First-principles data

| formula | symmetry | theory | result |
|---|---|---|---|
| Zr2Se2S | Immm | r²SCAN | partial DOS of Zr 4d states at E_F per eV and Zr atom 0.86; partial DOS of Se 4p states at E_F per eV and Se atom 0.10; partial DOS of S 3p states at E_F per eV and S atom 0.096 |
| EuHf(SO₄)₃ | R3c | r²SCAN | magnetization M 0.41 μB/atom |
| ZrTa₁₄W | Cmmm | r²SCAN | wavelength of the dip in reflectivity 540 nm; reflectivity at the dip wavelength 37 % |
| Fe₄Rh₃Pt | Pmma | r²SCAN | average volume per atom 13.6 Å³ per atom |